Relaxed structures from a DFT study of interstitial H at the perfect screw dislocation in InP (F-43m)

They can include metastable forms and reference structures, such as a clean host or a free molecule. Learned potentials proposed many of the starting structures, and made any amorphous part.

The defect in the dipole's cell (HIn288P288, charge +1), relaxed in r2SCAN:
577
Lattice="22.1075 -20.4519 2.0873 21.4886 20.4519 -2.0897 0 0 16.707" pbc="T T T"
In 31.319 10.649 -1.015
P 14.391 9.738 -0.832
P 28.892 9.861 -0.78
In 14.389 7.178 -0.716
In 16.799 10.599 -0.652
P 26.486 6.435 -0.573
P 21.65 9.803 -0.568
In 24.056 10.681 -0.603
P 16.797 13.158 -0.639
In 26.462 14.114 -0.638
P 19.253 6.371 -0.538
In 21.655 7.248 -0.509
P 24.054 13.237 -0.542
In 19.204 14.027 -0.528
In 19.28 3.82 -0.368
In 26.497 3.884 -0.385
P 19.184 16.582 -0.378
In 21.585 17.465 -0.34
P 21.483 20.011 -0.052
In 17.104 0.4 -0.036
In 42.349 0.415 -0.006
In 24.14 0.453 -0.012
In 6.028 0.498 0.107
P 26.74 -3.812 0.432
In 14.7 -3.077 0.417
In 31.179 0.619 0.435
P 5.919 3.035 0.417
In 29.146 -2.935 0.544
In 37.434 3.776 0.455
P 12.349 -4.048 0.741
P 35.032 2.879 0.665
In 8.328 3.844 0.682
In 12.286 -6.565 0.822
P 8.329 6.411 0.786
P 31.633 -7.223 0.864
In 32.553 7.241 0.928
P 10.751 9.768 1.017
P 32.552 9.799 1.036
In 10.747 7.203 1.133
P 9.838 -7.246 1.187
In 34.041 -6.394 1.211
In 13.178 10.568 1.235
P 34.009 -3.809 1.282
P 30.112 6.517 1.282
In 27.685 10.72 1.335
P 13.232 2.886 1.381
In 30.128 3.99 1.389
P 15.616 6.334 1.406
P 18.019 9.76 1.45
P 27.695 13.278 1.418
In 15.591 13.988 1.449
P 11.156 -0.616 1.524
In 18.023 7.202 1.528
In 25.272 7.292 1.515
P 25.276 9.847 1.476
In 20.425 10.633 1.516
P 4.949 -3.781 1.638
In 36.445 -3.051 1.605
In 7.347 -2.876 1.562
In 15.627 3.776 1.583
P 22.871 6.408 1.59
P 20.42 13.189 1.557
In 22.826 14.066 1.561
P 27.751 3.017 1.682
P 22.798 16.618 1.727
P 20.493 2.964 1.756
In 22.887 3.854 1.758
P 36.359 -0.505 2.021
In 13.464 0.379 2.008
P 18.197 -0.47 2.127
P 25.329 -0.42 2.113
In 20.583 0.421 2.088
In 38.769 0.39 2.086
In 2.377 0.456 2.07
In 27.697 0.456 2.071
P 7.248 -0.356 2.168
P 20.804 -17.49 2.396
In 23.206 -16.603 2.408
P 23.094 -3.842 2.405
In 18.28 -3.019 2.395
P 15.883 -3.896 2.532
In 25.491 -2.96 2.468
P 38.673 2.927 2.499
In 4.718 3.873 2.522
P 23.18 -14.048 2.564
In 18.34 -13.254 2.606
In 25.588 -13.181 2.646
In 20.737 -9.826 2.617
P 20.724 -7.268 2.565
In 23.129 -6.396 2.575
P 15.927 -14.119 2.715
P 18.328 -10.696 2.671
P 25.587 -10.619 2.675
P 28.001 -7.185 2.728
In 15.893 -6.45 2.67
P 30.452 -3.755 2.721
In 11.04 -3.02 2.701
In 27.995 -9.747 2.818
P 9.555 3.12 2.841
In 13.489 -9.855 2.888
P 13.489 -7.303 2.925
In 30.422 -6.339 2.908
In 33.8 3.814 2.858
P 33.79 6.372 2.965
In 9.492 0.585 3.092
In 31.331 10.681 3.162
P 35.297 -7.329 3.269
In 8.628 -6.326 3.32
In 31.24 0.664 3.267
P 11.985 6.337 3.271
In 11.989 3.767 3.396
In 28.888 7.332 3.4
P 14.394 9.733 3.36
P 28.902 9.881 3.403
P 8.666 -3.754 3.517
In 32.849 -3.038 3.452
P 31.363 3.197 3.473
In 14.399 7.176 3.469
In 16.804 10.591 3.528
P 16.807 13.148 3.544
In 26.456 14.105 3.537
P 19.238 6.359 3.639
P 26.493 6.447 3.598
P 21.642 9.798 3.608
In 24.048 10.676 3.573
P 24.048 13.231 3.633
P 37.697 -3.908 3.665
P 16.85 2.919 3.726
In 26.511 3.894 3.738
In 21.642 7.242 3.666
In 19.211 14.025 3.653
In 40.095 -3.025 3.816
In 3.71 -2.948 3.77
In 19.254 3.802 3.811
P 19.192 16.579 3.807
In 21.59 17.469 3.844
P 24.117 3.008 3.861
P 40.035 -0.477 4.111
P 3.542 -0.414 4.145
In 16.893 0.383 4.15
P 21.504 20.015 4.146
P 21.805 -0.444 4.188
P 29.027 -0.341 4.177
In 35.319 0.393 4.216
In 42.419 0.42 4.159
In 5.914 0.455 4.239
In 24.173 0.465 4.18
P 14.458 -0.489 4.258
P 24.424 -17.452 4.479
In 19.59 -16.644 4.513
P 19.496 -3.874 4.492
In 21.89 -2.991 4.474
P 26.742 -3.787 4.596
In 14.636 -3.033 4.594
P 33.003 -0.624 4.628
P 5.944 3.016 4.594
In 37.469 3.789 4.643
P 19.559 -14.087 4.679
P 26.8 -14.023 4.74
In 21.967 -13.211 4.661
P 21.956 -10.653 4.708
P 17.117 -7.3 4.743
P 24.358 -7.221 4.682
In 19.52 -6.428 4.651
In 29.14 -2.884 4.685
In 14.725 -13.267 4.84
In 17.125 -9.854 4.774
In 24.366 -9.783 4.75
In 26.767 -6.35 4.782
P 35.067 2.896 4.835
In 29.209 -13.177 4.928
P 14.718 -10.718 4.933
P 29.208 -10.62 4.922
P 12.195 -3.776 4.892
In 8.326 3.958 4.902
P 31.638 -7.258 5.031
In 12.233 -6.367 4.992
P 8.315 6.49 4.976
In 32.553 7.24 5.098
In 31.631 -9.821 5.151
P 10.753 9.776 5.194
P 32.55 9.798 5.208
In 10.754 7.215 5.306
P 9.834 -7.208 5.37
In 34.091 -6.583 5.363
P 34.164 -4.059 5.4
In 13.184 10.552 5.439
P 30.115 6.505 5.471
In 27.674 10.714 5.515
P 13.213 2.824 5.596
In 30.089 3.971 5.557
P 15.607 6.311 5.594
P 18.017 9.752 5.633
P 27.675 13.265 5.601
In 15.599 13.969 5.634
In 7.367 -2.92 5.715
In 18.014 7.192 5.709
In 25.267 7.286 5.687
P 25.269 9.841 5.652
In 20.424 10.63 5.696
P 20.425 13.188 5.739
In 22.831 14.07 5.74
P 4.953 -3.795 5.811
In 36.517 -3.085 5.775
In 15.612 3.747 5.777
P 22.865 6.409 5.763
P 20.492 2.966 5.925
P 27.719 3.059 5.857
In 22.885 3.858 5.922
P 22.81 16.625 5.908
In 9.463 0.549 6.043
P 18.197 -0.479 6.222
P 36.577 -0.546 6.184
In 20.577 0.42 6.225
In 27.759 0.519 6.194
P 7.122 -0.414 6.296
P 25.396 -0.404 6.294
In 38.915 0.393 6.256
In 2.401 0.457 6.286
In 13.354 0.343 6.443
P 20.813 -17.489 6.574
In 23.212 -16.605 6.584
P 23.112 -3.83 6.591
In 18.268 -3.023 6.554
In 25.512 -2.952 6.646
P 23.184 -14.05 6.741
P 20.732 -7.259 6.749
P 15.873 -3.908 6.665
P 38.698 2.918 6.679
In 4.719 3.874 6.674
In 18.348 -13.243 6.788
In 25.591 -13.18 6.825
In 20.744 -9.817 6.799
In 15.892 -6.461 6.83
In 23.139 -6.388 6.755
P 15.938 -14.109 6.905
P 18.335 -10.687 6.856
P 25.581 -10.623 6.85
P 27.985 -7.214 6.895
P 30.406 -3.818 6.85
P 33.044 -0.679 6.867
In 13.486 -9.855 7.026
In 27.993 -9.775 6.988
P 13.479 -7.301 7.022
P 9.543 2.984 6.972
In 33.827 3.798 7.006
In 30.403 -6.388 7.067
In 11.044 -3.128 7.134
P 33.774 6.355 7.138
In 31.319 10.654 7.341
In 32.852 -3.211 7.375
P 11.969 6.336 7.446
P 35.306 -7.354 7.49
In 8.605 -6.347 7.513
In 11.94 3.771 7.549
P 11.151 -0.613 7.618
P 31.365 3.118 7.613
In 28.877 7.324 7.577
P 14.395 9.72 7.556
P 28.891 9.867 7.581
P 8.614 -3.791 7.732
In 14.391 7.163 7.653
In 16.803 10.585 7.713
P 16.806 13.142 7.736
In 26.46 14.115 7.721
In 31.119 0.64 7.779
P 19.249 6.374 7.818
P 26.48 6.448 7.778
In 21.652 7.251 7.845
P 21.647 9.806 7.788
In 24.054 10.682 7.752
P 24.051 13.238 7.815
In 19.21 14.018 7.836
P 37.711 -3.932 7.863
In 3.724 -2.934 7.945
P 16.884 2.931 7.91
In 26.477 3.901 7.927
In 40.101 -3.034 8.003
P 24.094 3.003 8.035
In 19.276 3.824 7.986
P 19.192 16.572 7.995
In 21.589 17.463 8.024
In 35.207 0.329 8.2
P 40.064 -0.49 8.322
P 3.631 -0.396 8.34
In 17.099 0.404 8.321
In 24.16 0.459 8.341
P 21.503 20.008 8.33
P 14.77 -0.535 8.408
P 21.774 -0.437 8.357
P 28.954 -0.424 8.383
In 42.429 0.421 8.354
In 6.03 0.498 8.462
In 21.878 -2.986 8.647
P 24.425 -17.448 8.659
In 19.606 -16.637 8.697
P 19.478 -3.866 8.665
In 21.972 -13.21 8.837
In 19.507 -6.423 8.827
P 26.752 -3.801 8.773
In 14.699 -3.075 8.773
P 5.921 3.037 8.772
In 37.427 3.736 8.808
P 19.565 -14.085 8.857
P 26.805 -14.021 8.919
P 21.96 -10.654 8.886
In 24.368 -9.786 8.93
P 17.099 -7.291 8.923
P 24.36 -7.226 8.86
In 29.177 -2.982 8.885
In 14.71 -13.254 9.02
In 17.109 -9.85 8.954
In 26.769 -6.365 8.956
P 35.011 2.819 8.995
In 8.329 3.847 9.036
In 29.207 -13.157 9.138
P 14.691 -10.693 9.109
P 29.209 -10.603 9.11
P 12.348 -4.047 9.097
P 8.331 6.414 9.141
P 31.633 -7.244 9.204
In 12.286 -6.563 9.178
In 31.637 -9.81 9.33
In 32.553 7.228 9.282
P 10.749 9.775 9.372
P 32.547 9.786 9.388
P 9.837 -7.243 9.543
In 34.063 -6.472 9.518
P 34.074 -3.92 9.524
In 10.747 7.209 9.488
P 30.117 6.473 9.63
In 13.17 10.591 9.605
P 13.232 2.888 9.739
In 30.07 3.94 9.74
In 27.685 10.716 9.698
P 15.616 6.336 9.778
P 18.019 9.758 9.818
P 25.275 9.847 9.831
P 27.695 13.274 9.776
In 15.582 13.996 9.806
In 36.475 -3.059 9.922
In 7.345 -2.874 9.92
P 11.153 -0.615 9.88
In 15.627 3.778 9.945
P 22.868 6.408 9.943
In 18.023 7.202 9.89
In 25.267 7.293 9.872
In 20.426 10.631 9.877
P 20.419 13.187 9.924
In 22.824 14.064 9.922
P 4.947 -3.78 9.998
P 27.7 3.039 10.026
P 20.49 2.963 10.107
In 22.882 3.856 10.109
P 22.795 16.616 10.093
P 36.431 -0.52 10.281
In 13.461 0.381 10.364
In 20.584 0.42 10.438
In 38.813 0.372 10.399
In 2.391 0.456 10.438
In 27.723 0.511 10.418
P 18.198 -0.471 10.478
P 7.245 -0.354 10.527
P 25.373 -0.422 10.458
In 18.28 -3.021 10.749
P 20.819 -17.488 10.759
In 23.217 -16.598 10.767
P 23.107 -3.838 10.758
In 25.511 -2.969 10.822
P 23.183 -14.045 10.921
P 20.726 -7.27 10.918
In 23.132 -6.396 10.929
P 15.883 -3.899 10.886
P 38.663 2.905 10.857
In 4.723 3.877 10.878
In 18.33 -13.266 10.962
In 25.591 -13.181 11.001
P 18.325 -10.705 11.025
P 25.585 -10.62 11.03
In 20.734 -9.829 10.972
In 15.892 -6.453 11.025
P 15.917 -14.149 11.068
P 27.994 -7.194 11.078
P 30.428 -3.796 11.053
In 11.039 -3.019 11.056
P 33.04 -0.468 11.091
In 13.485 -9.862 11.244
In 27.993 -9.754 11.17
P 9.556 3.124 11.196
In 33.783 3.767 11.195
P 13.487 -7.309 11.28
In 30.418 -6.369 11.25
P 33.768 6.332 11.315
In 9.49 0.589 11.447
In 32.832 -2.964 11.527
In 31.329 10.668 11.516
P 35.28 -7.303 11.641
P 11.985 6.346 11.628
In 8.627 -6.327 11.677
P 14.384 9.762 11.731
P 31.321 3.138 11.813
In 11.99 3.774 11.751
In 14.393 7.198 11.832
In 28.899 7.295 11.761
P 28.906 9.85 11.756
P 8.665 -3.756 11.872
In 16.799 10.605 11.888
In 24.05 10.673 11.931
P 16.79 13.164 11.909
In 26.457 14.105 11.892
P 37.669 -3.9 12.027
In 31.105 0.653 12.048
P 19.241 6.355 11.996
P 26.49 6.445 11.954
In 21.644 7.238 12.024
P 21.645 9.794 11.965
P 24.05 13.228 11.989
In 19.199 14.03 12.014
In 3.707 -2.947 12.131
P 16.853 2.915 12.081
In 26.488 3.899 12.119
In 40.072 -3.029 12.174
P 24.105 2.999 12.211
In 19.258 3.799 12.167
P 19.168 16.585 12.171
In 21.57 17.468 12.203
In 35.118 0.372 12.369
P 40.008 -0.482 12.474
P 3.542 -0.414 12.516
P 21.811 -0.45 12.53
In 16.893 0.379 12.503
In 42.396 0.414 12.525
In 24.183 0.455 12.526
P 21.475 20.013 12.514
P 14.457 -0.491 12.61
P 28.92 -0.415 12.57
In 5.914 0.457 12.601
P 24.43 -17.45 12.837
P 19.497 -3.881 12.844
In 21.893 -2.997 12.827
In 19.577 -16.649 12.869
In 14.634 -3.036 12.947
P 19.552 -14.094 13.034
In 21.96 -13.216 13.015
P 24.352 -7.229 13.037
In 19.516 -6.435 13.004
P 26.74 -3.803 12.96
P 5.948 3.019 12.951
In 37.406 3.747 12.993
P 26.806 -14.019 13.095
P 21.951 -10.658 13.063
In 17.115 -9.867 13.128
In 24.361 -9.789 13.105
P 17.113 -7.311 13.096
In 26.762 -6.366 13.138
In 29.158 -2.969 13.065
In 14.706 -13.295 13.192
P 12.194 -3.781 13.245
P 34.994 2.85 13.199
In 29.214 -13.167 13.282
P 14.708 -10.741 13.286
P 29.214 -10.609 13.275
In 12.23 -6.374 13.346
In 8.33 3.966 13.257
P 8.319 6.5 13.33
P 31.633 -7.234 13.386
In 31.636 -9.799 13.505
In 32.545 7.215 13.46
P 10.751 9.8 13.549
P 32.544 9.777 13.56
P 9.832 -7.218 13.723
In 34.053 -6.426 13.682
P 34.053 -3.864 13.663
In 10.757 7.234 13.661
P 30.119 6.441 13.829
In 13.161 10.641 13.784
P 13.215 2.825 13.948
P 15.61 6.313 13.943
In 27.678 10.705 13.862
In 30.083 3.894 13.993
P 18.018 9.754 13.984
P 25.272 9.834 14.006
In 20.425 10.631 14.05
P 27.678 13.258 13.95
In 15.569 14.015 13.983
In 36.45 -3.028 14.106
In 7.368 -2.92 14.07
In 15.613 3.748 14.13
P 22.869 6.402 14.118
In 18.016 7.194 14.062
In 25.269 7.28 14.05
P 20.424 13.188 14.09
In 22.831 14.069 14.092
P 4.955 -3.796 14.166
P 27.692 3.036 14.218
P 20.496 2.96 14.279
In 22.89 3.85 14.285
P 22.809 16.624 14.256
P 36.378 -0.48 14.445
In 9.466 0.552 14.398
P 18.198 -0.485 14.57
P 25.37 -0.414 14.649
H 32.948 -0.158 14.577
In 20.579 0.414 14.57
In 38.777 0.384 14.565
In 2.378 0.455 14.648
In 27.735 0.511 14.626
P 7.127 -0.415 14.653
In 13.356 0.343 14.796
P 20.804 -17.493 14.928
In 23.205 -16.609 14.937
P 23.107 -3.839 14.946
In 18.266 -3.029 14.905
P 15.871 -3.914 15.016
In 25.507 -2.957 15.011
P 38.665 2.915 15.027
In 4.716 3.874 15.027
P 23.182 -14.053 15.094
In 18.325 -13.263 15.14
P 20.725 -7.269 15.103
In 23.132 -6.396 15.112
In 25.589 -13.181 15.178
P 18.323 -10.703 15.21
P 25.581 -10.624 15.204
In 20.732 -9.828 15.153
In 15.888 -6.468 15.182
P 30.406 -3.808 15.244
P 15.914 -14.141 15.256
In 27.995 -9.774 15.343
P 27.985 -7.212 15.255
P 9.545 2.987 15.324
In 13.479 -9.868 15.378
P 13.475 -7.312 15.374
In 30.401 -6.377 15.431
In 33.733 3.767 15.406
In 11.045 -3.129 15.486
P 33.763 6.336 15.5
P 35.251 -7.239 15.834
In 32.841 -3.135 15.758
P 11.97 6.341 15.795
In 8.606 -6.351 15.865
P 33.012 -0.598 15.925
In 11.942 3.775 15.9
In 28.881 7.317 15.921
P 11.154 -0.614 15.969
P 31.333 2.983 16.022
P 8.616 -3.794 16.083
P 37.647 -3.879 16.208
In 3.721 -2.934 16.296
P 16.888 2.927 16.259
In 40.056 -3.017 16.356
P 24.102 2.999 16.395
In 35.259 0.398 16.631
P 39.951 -0.47 16.66
P 3.628 -0.398 16.689
P 21.756 -0.442 16.709
P 28.902 -0.421 16.726
P 14.773 -0.537 16.759
P 24.42 -17.449 17.012
In 19.579 -16.647 17.041
P 19.472 -3.871 17.017
In 21.871 -2.99 16.999
P 19.556 -14.093 17.207
In 21.963 -13.218 17.187
P 21.955 -10.661 17.238
P 24.354 -7.234 17.215
In 19.502 -6.427 17.18
P 26.806 -14.02 17.272
In 17.102 -9.856 17.306
In 24.364 -9.792 17.283
P 17.095 -7.297 17.275
In 26.762 -6.369 17.316
In 14.695 -13.268 17.37
In 29.208 -13.152 17.493
P 14.685 -10.703 17.462
P 29.212 -10.596 17.466
In 31.638 -9.794 17.691
